{"compound": "Na3LiPa2Te6", "space_group": "C2/m", "method": "r2SCAN+rVV10 shifted to the HSE06 gap", "refractive index at 589 nm (perpendicular to the ab plane)": 2.50, "refractive index at 589 nm (along b)": 2.68, "refractive index at 589 nm (along a)": 2.69}
{"compound": "Ti5Co4Ga", "space_group": "P4/mmm", "method": "r2SCAN", "electrons per atom (filled shells, Ga 4p)": 2.5, "band centre from the Fermi level (filled shells, Ga 4p) [eV]": -3.24}
{"compound": "BaAl4Se7", "space_group": "Pc", "method": "r2SCAN+rVV10", "bulk over shear modulus": 1.99, "longitudinal sound speed [km/s]": 3.74, "transverse sound speed [km/s]": 2.05, "mean sound speed [km/s]": 2.28, "Debye temperature [K]": 229, "minimum lattice thermal conductivity [W/(m K)]": 0.49}
{"compound": "FrAuO2", "space_group": "Cmcm", "method": "r2SCAN+rVV10", "volume [Å³ per atom]": 25}
{"compound": "YCuAg2", "space_group": "Cmcm", "method": "r2SCAN", "formation energy [eV per atom]": -0.2}
{"compound": "Li2CdMoF8", "space_group": "C2/m", "method": "HSE06", "theoretical least direct gap [eV]": 2.41}
{"compound": "KLuBeF6", "space_group": "P21/m", "method": "r2SCAN+SOC", "valence spin splitting [meV]": 0.00, "valence spin splitting coefficient α [eV Å]": 0.00, "conduction spin splitting [meV]": 0.00, "conduction spin splitting coefficient α [eV Å]": 0.00}
{"compound": "Y6MgRh2", "space_group": "Immm", "method": "r2SCAN", "width of hyperbolic range [eV]": 0.00, "mean interband ε2 from 800 to 2500 nm": 39}
{"compound": "CsPdRhF6", "space_group": "Imma", "method": "HSE06", "theoretical band gap [eV]": 3.1}
{"compound": "Y3ScSi2C", "space_group": "Immm", "method": "r2SCAN", "interband ε2 (0.5 eV)": 20, "interband ε2 (0.75 eV)": 20, "interband ε2 (1 eV)": 20, "interband ε2 (1.25 eV)": 16, "interband ε2 (1.5 eV)": 15, "interband ε2 (2 eV)": 20}
{"compound": "La4AgGeN", "space_group": "Cmcm", "method": "r2SCAN", "field gradient Vzz (Ag) [×10²¹ V/m²]": 21.6, "field gradient's asymmetry (Ag)": 0.04, "field gradient Vzz (Ge) [×10²¹ V/m²]": -3.31, "field gradient's asymmetry (Ge)": 0.23, "quadrupole coupling size (Ge) [MHz]": 15.7, "highest NQR line (Ge) [MHz]": 2.60}
{"compound": "elpasolite Cs2NaYF6", "space_group": "Fm-3m", "method": "GW (G0W0@r2SCAN)", "theoretical least direct gap [eV]": 11.42, "quasiparticle weight at valence top": 0.80, "quasiparticle weight at conduction bottom": 0.89, "theoretical band gap with spin-orbit coupling [eV]": 11.41, "theoretical least direct gap with spin-orbit coupling [eV]": 11.41}
{"compound": "Rh3Se2", "space_group": "C2/c", "method": "r2SCAN", "interband ε2 (0.5 eV)": 50, "interband ε2 (0.75 eV)": 43, "interband ε2 (1 eV)": 40, "interband ε2 (1.25 eV)": 38, "interband ε2 (1.5 eV)": 33, "interband ε2 (2 eV)": 25}
{"compound": "Sr6Ag3N", "space_group": "P21/c", "method": "r2SCAN", "electrons per atom (filled shells, Ag 4d)": 9.9, "band centre from the Fermi level (filled shells, Ag 4d) [eV]": -4.93, "electrons per atom (filled shells, N 2p)": 4.9, "band centre from the Fermi level (filled shells, N 2p) [eV]": -2.07}
{"compound": "LaInAl3", "space_group": "Imma", "method": "r2SCAN", "mean Bader charge (La) [e]": 1.21, "mean Bader charge (In) [e]": -0.55, "mean Bader charge (Al) [e]": -0.22}
{"compound": "K5BrO6", "space_group": "C2/m", "method": "r2SCAN+SOC", "valence spin splitting [meV]": 0.00, "valence spin splitting coefficient α [eV Å]": 0.00, "conduction spin splitting [meV]": 0.00, "conduction spin splitting coefficient α [eV Å]": 0.00}